{"formula": "TaSe3(001) [P21/m] grown on NiSi2(111) [Fm-3m]", "xc": "r²SCAN+rVV10", "work per unit area to separate the interface into two free surfaces [J/m^2]": 0.728, "shortest nearest-neighbour distance across the interface [Å]": 2.38, "Φ(film) − Φ(substrate) [eV]": 0.957}
{"formula": "Fm-3m SrO(100) on I-42m Cu2ZnGeS4(001)", "xc": "r²SCAN+rVV10", "work per unit area to separate the interface into two free surfaces [J/m^2]": 0.960, "shortest nearest-neighbour distance across the interface [Å]": 1.94, "interface dipole potential [eV]": -1.84}